DFT results

When Na2MgS2 (Ibam, no. 72) is calculated with r²SCAN, the mean net atomic charge of Na from Bader analysis is 0.86 e, the mean net atomic charge of Mg from Bader analysis is 1.66 e and the mean net atomic charge of S from Bader analysis is -1.69 e.

We ran r²SCAN on Y3O4Br (Cmcm, no. 63) and found that its mean net atomic charge of Y from Bader analysis is 2.20 e, its mean net atomic charge of O from Bader analysis is -1.45 e and its mean net atomic charge of Br from Bader analysis is -0.82 e.

When Ce2H2BrCl3 (P3m1, no. 156) is calculated with r2SCAN+rVV10, the mean net atomic charge of Ce from Bader analysis is 1.95 e, the mean net atomic charge of H from Bader analysis is -0.58 e, the mean net atomic charge of Br from Bader analysis is -0.64 e and the mean net atomic charge of Cl from Bader analysis is -0.70 e.

We ran r2SCAN+rVV10 on GdOI (P4/nmm, no. 129) and found that its mean net atomic charge of Gd from Bader analysis is 2.07 e, its mean net atomic charge of O from Bader analysis is -1.37 e and its mean net atomic charge of I from Bader analysis is -0.70 e.

When BaAgGaF6 (P312, no. 149) is calculated with r²SCAN, the mean net atomic charge of Ag from Bader analysis is 0.77 e, the mean net atomic charge of Ba from Bader analysis is 1.77 e, the mean net atomic charge of Ga from Bader analysis is 2.20 e and the mean net atomic charge of F from Bader analysis is -0.79 e.

When GdAu2(SO4)4 (C2/m, no. 12) is calculated with r²SCAN, the mean net atomic charge of Gd from Bader analysis is 2.42 e, the mean net atomic charge of Au from Bader analysis is 1.18 e, the mean net atomic charge of S from Bader analysis is 4.08 e and the mean net atomic charge of O from Bader analysis is -1.32 e.

We ran r²SCAN on PdPuOTe2 (P4/nmm, no. 129) and found that its mean net atomic charge of Pd from Bader analysis is -0.11 e, its mean net atomic charge of Pu from Bader analysis is 2.02 e, its mean net atomic charge of O from Bader analysis is -1.29 e and its mean net atomic charge of Te from Bader analysis is -0.31 e.

When BaMgAl (I4/mmm) is calculated with r²SCAN, the mean net atomic charge of Ba from Bader analysis is 1.03 e, the mean net atomic charge of Mg from Bader analysis is 1.19 e and the mean net atomic charge of Al from Bader analysis is -2.21 e.

When Ca2Ir3PdAs4 (P-4m2, no. 115) is calculated with r²SCAN, the mean net atomic charge of Ca from Bader analysis is 1.44 e, the mean net atomic charge of Ir from Bader analysis is -0.75 e, the mean net atomic charge of Pd from Bader analysis is -0.26 e and the mean net atomic charge of As from Bader analysis is -0.09 e.

We ran r²SCAN on Hf3Ir2CuAl3 (P-62m, no. 189) and found that its mean net atomic charge of Hf from Bader analysis is 1.68 e, its mean net atomic charge of Ir from Bader analysis is -3.10 e, its mean net atomic charge of Cu from Bader analysis is -2.66 e and its mean net atomic charge of Al from Bader analysis is 1.28 e.

When Fe3CoNi6 (P21/m) is calculated with r²SCAN, the mean net atomic charge of Fe from Bader analysis is 0.42 e, the mean net atomic charge of Co from Bader analysis is 0.08 e and the mean net atomic charge of Ni from Bader analysis is -0.22 e.

When Sc2ZnS (Cmcm, no. 63) is calculated with r²SCAN, the mean net atomic charge of Sc from Bader analysis is 1.54 e, the mean net atomic charge of Zn from Bader analysis is -1.47 e and the mean net atomic charge of S from Bader analysis is -1.62 e.

When HfRhSi2 (Cmcm, no. 63) is calculated with r²SCAN, the mean net atomic charge of Hf from Bader analysis is 1.65 e, the mean net atomic charge of Rh from Bader analysis is -1.65 e and the mean net atomic charge of Si from Bader analysis is 0.00 e.

We ran r2SCAN+rVV10 on Mg4SnSe6 (Cc, no. 9) and found that its mean net atomic charge of Mg from Bader analysis is 1.66 e, its mean net atomic charge of Sn from Bader analysis is 1.24 e and its mean net atomic charge of Se from Bader analysis is -1.31 e.

We ran r2SCAN+rVV10 on C6H12CuN2O4 (P2_1/c, no. 14) and found that its mean net atomic charge of N from Bader analysis is -1.11 e, its mean net atomic charge of H from Bader analysis is 0.12 e, its mean net atomic charge of Cu from Bader analysis is 1.16 e, its mean net atomic charge of C from Bader analysis is 0.78 e and its mean net atomic charge of O from Bader analysis is -1.25 e.

When RbHg2F8 (C2/m, no. 12) is calculated with r2SCAN+rVV10, the mean net atomic charge of Rb from Bader analysis is 0.94 e, the mean net atomic charge of Hg from Bader analysis is 1.75 e and the mean net atomic charge of F from Bader analysis is -0.55 e.